clean (110) surface of tungsten, MoOF4 adsorbed on a full inhibitor layer of acetic acid (bound by AcOH → C2H3O2* + ½ H2; 7.4 per nm²), lateral cell area 1.48 nm², under 10 Pa of gas by transition-state theory on r2SCAN+rVV10 (remark: not checked against measurements; each molecule is taken to wait as the bound ion; the adsorbed precursor is ionized, so this holds only at about one per cell; with estimated vibrations) => log10(equilibrium coverage) of the molecularly adsorbed species at 400 °C, as a fraction of sites and with reactions neglected -1.6
InGaZnO4 (amorphous), O atom (bonded to 1 In, 1 Ga and 2 Zn; 2.89 Å from the defect) at interstitial H (charge +1; as a hydroxyl; nearest metals Zn at 2.2 Å, In at 2.6 Å, Ga at 2.7 Å, In at 2.8 Å and Ga at 2.9 Å) by r2SCAN (remark: not checked against measurements; a learned potential made the glass; without the cell's charged background, about 0.2 eV higher per unit of positive charge; with the core hole its sign may differ) => initial-state O 1s core-level shift (CLS) from the mean O binding energy in the defect-free film -0.21 eV, initial-state contribution to the O 1s binding energy shift, referenced to the same atom with no defect present -0.38 eV
SiCN cluster model Si(OH)3-NHCH3 at the first transition state of its H3PO4-facilitated Si–N hydrolysis in water, 3 further explicit waters, etchant at 1 mol/L, associative path; at this point: Si-O forms by B3LYP-D4/C-PCM => silicon–nitrogen separation along the bond to the leaving group 1.881 Å, abs(ν_imag) 151 cm^-1, length of the forming Si–O bond 2.348 Å, angle between the incoming and leaving groups at the reaction center 174 °
OH-terminated amorphous SiO2 (4.1 OH nm⁻²), ZrCl4 adsorbed on a full inhibitor layer of (dimethylamino)trimethylsilane (bound by SiMe3(NMe2) + H* → SiC3H9* + C2H7N; 2.8 per nm²), less one molecule per cell,, A = 1.45 nm² per cell by ωB97M-V//r2SCAN+rVV10 (remark: not checked against measurements; one patch of a glass that a learned potential made; the slab has a lower form) => molecular adsorption energy (negative if bound) -1.06 eV
Si, Y interstitial defect (Y_i), charge 0, spin 3/2, about Td symmetry, nucleus: Si with 4 Si at 2.35 Å, 9.73 Å from the atom with the most spin, mean of 12 alike by PBEsol on HSE06 geometries (remark: the ground state is unsure; probably depends on the cell's size) => atomic spin population (Voronoi partitioning) 0.005 electrons
fourth transition state in the aqueous cleavage of the Al-O bond of Al(OH)2(H2O)-OSi(OH)3 (a cluster model of a silicate of Al) by H3PO4, 3 further explicit waters, etchant at 1 mol/L, a path on which the metal first binds the new group; at this point: Al-O breaks by B3LYP-D4/C-PCM => aluminum–oxygen separation along the bond to the leaving group 2.890 Å, abs(ν_imag) 50 cm^-1
aqueous transformation of the reactants NH3 and Al(OH)2(OAl(OH)2(H2O))(H2O) into the products Al(OH)2(NH2)(H2O) and Al(OH)3(H2O), undissociated species, c = 1 mol/L, pure H2O as implicit solvent only by r2SCAN-D4/SMD//B3LYP-D4 (remark: checked against only a few measurements) => Gibbs free energy of reaction at 25 °C 16.5 kJ/mol
ZnO (space group P63mc) with 2.08% Hf occupancy of the Zn sites (8.8×10²⁰ Hf atoms per cm³), periodic dopants in charge state q = 0, undoped lattice parameters from r2SCAN, w/o SOC by LAK on r2SCAN geometries (remark: the same calculation in HSE06 missed its lab check) => theoretical doping-induced band gap change between the host-like band edges -0.025 eV
4H-SiC [P6_3mc], O incorporated on the C sublattice adjacent to a vacant Si site (O_C–Va_Si), 4H polytype, charge -1, spin 1/2, on the hexagonal site of C and the quasi-cubic site of Si, about C1 symmetry, nucleus: Si with 4 C at 1.84 to 1.90 Å, 1.84 Å from the atom with the most spin by DD-PBE0 on HSE06 geometries (remark: the isotropic part lacks core polarization) => isotropic part of the ²⁹Si hyperfine tensor 26.9 MHz, b(²⁹Si) (A∥ = a + 2b) -1.25 MHz
tetragonal GeSi3 [P-4m2], Cd incorporated on the Ge sublattice (Cd_Ge), alloy with ordered site occupancies by r2SCAN => no. of unpaired electrons for defect charge 0 0.0, no. of unpaired electrons for defect charge -1 1, no. of unpaired electrons for defect charge -2 0.0, Cd local moment for q = -1 (PAW sphere) 0.06 Bohr magnetons
Ir(F) Σ11 (113)/[1-10] symmetric tilt grain boundary, fcc Ir host with F at the boundary, one solute per 0.86 nm² of GB, occupying the Ir site that is most compressed by r2SCAN (remark: this method missed its lab check) => solute segregation energy, referenced to a substitutional site in bulk Ir (negative values favour segregation) -0.23 eV
gas-phase dissociative ionization e⁻ + SiH3(dmp) → SiH2(dmp) + H⁺ + 2 e⁻, dmp: 3-dimethylaminopropyl by PBE0-D3(BJ)//ωB97X-D3(BJ) (remark: not checked against measurements) => reaction threshold energy from thermochemistry at 0 K 17.25 eV
gaseous WHF, name: fluorohydridotungsten by binary-encounter-Bethe (BEB) theory on Hartree-Fock orbitals with an ωB97M-V threshold (remark: not checked against measurements; Hartree-Fock's electronic state may differ from DFT's) => maximum total ionisation cross section by electron impact 6.67 Å², electron energy at the ionization cross section maximum 76 eV
(Mg, Si)-codoped w-AlN with Mg on 16.7% and Si on 16.7% of cation sites, (0001) film, εxx = εyy = +3%, single SQS cell (Al32Mg8Si8N48), single ferroelectric domain by r2SCAN+rVV10 (remark: not checked against measurements) => e33 2.09 C/m2, e31 -0.41 C/m2, e15 -0.10 C/m2, piezoelectric stress constant e31,f of a clamped thin film -1.23 C/m2
SiHCl3 on clean Cu(111), intact molecule, surface coverage 1.14 nm^-2 by r2SCAN+rVV10 (remark: this method missed its lab check; at best metastable, as a reacted form is lower in r2SCAN+rVV10) => E_slab+ads − E_slab − E_ads,free -0.49 eV
InP, diffusion of interstitial Sn, path: the lowest for long-range travel, charge +2 by HSE06 => activation energy for migration 0.96 eV
CHCC* → CHC* + C* on Ru(10-11) by r2SCAN+rVV10//rev-vdW-DF2 (remark: not checked against measurements) => ΔE of reaction with adsorbates at infinite separation -0.99 eV
Ga0.75Sc0.25N (wurtzite, compensated vacancies, cation sites 4.17% vacant, N sites 4.17% vacant), fully relaxed Ga34Sc12N46 supercell, one special quasi-random structure by r2SCAN => cell parameter a 3.249 Å, lattice constant c 5.232 Å
amorphous In-Zn oxide (In:Zn = 1:3), O atom (bonded to 4 Zn; to 1 In and 3 Zn without the defect; 3.57 Å from the defect) at an O vacancy holding two H (charge +2; as one H on metal and a hydroxyl; the missing O was bonded to 1 In and 3 Zn; nearest metals Zn at 1.9 Å, Zn at 1.9 Å, In at 2.4 Å, Zn at 2.5 Å and Zn at 3.0 Å) by r2SCAN (remark: not checked against measurements; a learned potential made the glass; without the cell's charged background, about 0.2 eV higher per unit of positive charge; with the core hole its sign may differ) => initial-state O 1s core-level shift (CLS) from the mean O binding energy in the defect-free film -0.21 eV, initial-state contribution to the O 1s binding energy shift, referenced to the same atom with no defect present 0.20 eV
2H-MoS2 [P63/mmc], Ge on S's site by DD-RSH-CAM => upper limit of the stable charge-state range 0.00 e, lowest value of q among the stable charge states -2 e
reaction RuCl4* + AlCl3* → AlCl4* + RuCl3* on the Al-terminated RuAl(100) surface by harmonic transition-state theory on rev-vdW-DF2 (remark: this method missed its lab check on barriers; close to its periodic image, so may depend on the cell's size) => base-10 logarithm of the per-site forward rate constant in s⁻¹ at 200 °C and unit coverages 0.6, base-10 logarithm of the per-site forward rate constant in s⁻¹ at 300 °C and unit coverages 2.7, base-10 logarithm of the per-site forward rate constant in s⁻¹ at 400 °C and unit coverages 4.2
an isolated pair of neutral Rb atoms, lowest electronic state found by scalar-relativistic r2SCAN => E(HOMO) at a distance of 3.5 Å -2.57 eV
gas-phase dissociative electron attachment e⁻ + HfF2(NMe2) → HfF(NMe2)⁻ + F by B2GP-PLYP-D3(BJ)//ωB97X-D3(BJ) (remark: not checked against measurements) => reaction threshold energy from thermochemistry at 0 K 6.42 eV
the gas-phase reaction Ge(tBu)Cl3 → GeCl3 + tBu by a collision-limit estimate on PBE0-D3(BJ) (remark: not checked against measurements) => log10(k∞,max/s⁻¹) at 200 °C -11.0, log10(k∞,max/s⁻¹) at 300 °C -5.4, log10(k∞,max/s⁻¹) at 400 °C -1.6
GaAs, As on the Ga site adjacent to a H interstitial defect (As_Ga–H_i), net charge -1 e by r2SCAN => Bader charge of one As atom 0.8 Å from the defect center 0.45 e, ⟨q_Bader⟩ over 3 As atoms at 2.6 Å from the defect centre -0.58 e, ⟨q_Bader⟩ over 3 Ga atoms at 3.1 Å from the defect centre 0.68 e, ⟨q_Bader⟩ over 3 As atoms at 3.6 Å from the defect centre -0.66 e, Bader charge of one As atom 3.7 Å from the defect center -0.61 e, ⟨q_Bader⟩ over 4 Ga atoms at 4.3 Å from the defect centre 0.67 e
phosphorus interstitial in the subsurface region of Al(111), P coverage of 2.0 atoms/nm², most favorable site 2.15 to 4.3 Å beneath the surface by rev-vdW-DF2 (remark: this method missed its lab check on pure metals; a host atom moved far off its site; metastable, as a structure with a displaced host atom lies lower) => reaction energy ΔE for PH3(g) → absorbed P + 3/2 H2(g) (ΔE < 0 exothermic) 0.89 eV, E_rel with respect to P_ads 1.90 eV
surface reaction cyclo[CH(CH2CH3)CH2CH2CH2CH2]* → cyclo[C(CH2CH3)CH2CH2CH2CH2]* + H* over the Si-terminated (111) plane of NiSi2 by RPBE//rev-vdW-DF2 (remark: the reactant is unbound in this method, so this means little) => Ea from the adsorbed reactant 1.93 eV
a-WO3 with 4.1 OH/nm² (W native oxide model), (benzene)(1,3-cyclohexadiene)ruthenium adsorbed, A = 1.46 nm² per cell by transition-state theory on HSE06-D3(BJ)//r2SCAN+rVV10 (remark: not checked against measurements; one patch of a glass that a learned potential made) => activation energy for molecular desorption from the Arrhenius equation at 250 °C 0.78 eV, log10[k_des,mol (s⁻¹)] at 150 °C 8.7, log10[k_des,mol (s⁻¹)] at 250 °C 10.5, log10[k_des,mol (s⁻¹)] at 350 °C 11.7, log10[k_des,mol (s⁻¹)] at 450 °C 12.6
a free-standing (111) film of 5 cation layers cut from polar orthorhombic (Pca21) ZrO2, polar axis c, with 1 × (O replaced by 2 Cl) on each face per 46 Å² cell by one-shot HSE06 on r2SCAN+rVV10 orbitals and geometries (remark: not checked against measurements; it may have no barrier to the lower form; only metastable; the k-mesh can miss a band edge) => Eea relative to the bulk conduction-band edge (positively polarised face) 2.42 eV, χ (bulk CBM, P⁻ surface) 4.02 eV
MgO, Au incorporated on the Mg sublattice (Au_Mg), net charge -1 e by PBEsol => isotropic on-site force constant of Au 6.0 eV/Å²
O2CH⁺ (rearranged structure) + SnCl3⁻ ion-pair channel of electron collisions with SnCl3(O2CH) in the gas phase by B2GP-PLYP-D3(BJ)//ωB97X-D3(BJ) (remark: not checked against measurements) => reaction threshold energy from thermochemistry at 0 K 6.96 eV
perovskite SrTiO3 with 2 In for Ti and 1 O vacancy in 4 formula units, lowest arrangement found, stress-free, space group Cm, pseudocubic axes a ≤ b ≤ c, single domain at 0 K and fixed strain by r2SCAN+rVV10 with PBEsol's Born charges and ε∞ (remark: this method missed its lab check; omits the quantum motion that keeps real SrTiO3 non-polar) => differential permittivity along a averaged over fields from −1 to +1 MV/cm 26.3, field-induced polarization along a at 1 MV/cm 2.24 μC cm⁻², capacitive energy density at an a-axis electric field of 1 MV/cm 1.13 J/cm³